Computed values

With PET-OMat-S (machine-learned potential), we obtain for WPd2NiGe2 (space group No. 115) a lowest optical phonon at the zone centre (negative if imaginary) of 29.93 cm⁻¹.
With rev-vdW-DF2, we obtain for Al2TeSe (space group No. 187) a lowest optical phonon at the zone centre (negative if imaginary) of 20.63 cm⁻¹.
With PBEsol, we obtain for RbTe (space group No. 55) a lowest optical phonon at the zone centre (negative if imaginary) of 18.15 cm⁻¹.
With MACE-MPA-0 (machine-learned potential), we obtain for Mn2Pt3Ni2 (space group No. 160) a lowest optical phonon at the zone centre (negative if imaginary) of 39.98 cm⁻¹.
Calculations on Co4Pt5In (space group No. 123) with PET-OMat-S (machine-learned potential) yield a lowest optical phonon at the zone centre (negative if imaginary) of 35.26 cm⁻¹.
With r2SCAN, we obtain for Cd4S2SeTe (space group No. 156) (-3% uniaxial strain along [0001]) a lowest optical phonon at the zone centre (negative if imaginary) of 23.38 cm⁻¹.
Calculations on MgSc2SiO6 (space group No. 148) with PBEsol yield a lowest optical phonon at the zone centre (negative if imaginary) of 217.7 cm⁻¹, a mean electronic relative permittivity of 4.268, a long-wavelength refractive index (mean over directions) of 2.066 and a birefringence (extraordinary less ordinary index) of -0.090.
With rev-vdW-DF2, we obtain for gray arsenic (space group No. 166) (+1.2% biaxial strain in the (0001) plane) a lowest optical phonon at the zone centre (negative if imaginary) of 158.6 cm⁻¹.
With MACE-MPA-0 (machine-learned potential), we obtain for Co4CuNiAl2 (space group No. 65) a lowest optical phonon at the zone centre (negative if imaginary) of 53.17 cm⁻¹.
With PBEsol, we obtain for TiAl7 (space group No. 225) a lowest optical phonon at the zone centre (negative if imaginary) of 128.7 cm⁻¹.
With PET-OMat-S+D3(BJ) (machine-learned potential), we obtain for C9H5F3MoO3 (space group P1) (at 2 GPa) a lowest optical phonon at the zone centre (negative if imaginary) of 42.95 cm⁻¹.
Calculations on PuRh3 (space group No. 221) (+3.6% biaxial strain in the (111) plane) with PBEsol yield a lowest optical phonon at the zone centre (negative if imaginary) of 59.27 cm⁻¹.
With HSE06+D3, we obtain for carbon dioxide (space group No. 60) (-2.25% biaxial strain in the (100) plane) a lowest optical phonon at the zone centre (negative if imaginary) of 28.16 cm⁻¹.
With rVV10, we obtain for NbPt3S3Se5 (space group P3m1) a lowest optical phonon at the zone centre (negative if imaginary) of 20.25 cm⁻¹.
With MACE-MPA-0 (machine-learned potential), we obtain for MgMn3SeTe3 (space group Amm2) (remark: not the ground state) a lowest optical phonon at the zone centre (negative if imaginary) of 30.96 cm⁻¹.
With PET-MAD-S 1.6 (machine-learned potential), we obtain for BaSCl (space group C2/m) a lowest optical phonon at the zone centre (negative if imaginary) of 49.10 cm⁻¹.